Calculated properties

P at the coincidence boundary between W (001) and TiN (001), most stable site, solute coverage 1 atom per 0.80 nm², 8:9 coincidence cell, 45° rotation, TiN strained -0.2% and -0.2%; r2SCAN meta-GGA (remark: an idealized interface, with no sites tried inside the TiN); nearest W neighbour distance from the P solute 2.49 Å; nearest Ti neighbour distance from the P solute 2.62 Å; nearest N neighbour distance from the P solute 3.01 Å; Bader charge of the P solute -1.13 e; Voronoi volume of the P solute 15.9 Å^3